## V₅SiC₂ in I4/mcm, No. 140, (1 1 0)-oriented surface
r²SCAN results
γ_surf: 3.09 J/m²

## VFe₁₄Al in Pm-3m, No. 221
r²SCAN results
bulk modulus B_0: 167 GPa

## TiTa5C3 in C2/m, (010) surface
r²SCAN results
vacuum work function: 3.84 eV

## orthorhombic calcium zirconate, (0 1 0)-oriented surface
band alignment in G0W0 (on r2SCAN's bands) results
remark: from the mean of two faces 1.3 eV apart; about 1.2 eV more on a face of like energy
ionisation potential of the most stable crystal face from one-shot GW: 6.86 eV
EA (G0W0): 0.56 eV